{"compound": "As1 Fe16 Ge1 Rb4 Te14", "space_group": "Cm, no. 8", "method": "r2SCAN", "remark": "the magnetic order is undecided", "magnetization M [Bohr magnetons per atom]": 0.0}
{"compound": "MgTiN2", "space_group": "Fdd2", "system": "(101) surface", "method": "r2SCAN", "surface energy [J m⁻²]": 1.2}
{"compound": "Pd8 W1", "space_group": "I4/mmm, no. 139", "system": "(100)-oriented surface", "method": "r2SCAN", "surface energy [J m⁻²]": 1.9}
{"compound": "In2Sn4Te", "space_group": "P-3m1", "method": "r2SCAN", "modulus of rigidity (G) [GPa]": 11, "Young's modulus of elasticity [GPa]": 30}
{"compound": "NiSiF6", "space_group": "R-3", "method": "r2SCAN+U", "density ρ [g cm⁻³]": 3.86, "energy above the lowest-energy combination of other phases [meV per atom]": -25}
{"compound": "layered perovskite Sr₂TiO₄", "method": "r2SCAN", "modulus of rigidity (G) [GPa]": 82, "Young's modulus of elasticity [GPa]": 207}
{"compound": "Bi1 Ca1 Mo1 Na1 O6", "space_group": "P2₁, no. 4", "system": "(201̄)-oriented surface", "method": "r2SCAN", "ionization potential [eV]": 5.4}
{"compound": "MnNi5", "space_group": "Cmmm", "method": "r2SCAN", "volume [Å³ per atom]": 11}